{"compound": "MoClI⁻ + Cl dissociation channel of isolated MoCl₂I⁻", "method": "ωB97M-V//ωB97X-D3(BJ)", "remark": "not checked against measurements", "dissociation energy D_0 [eV]": 3.98}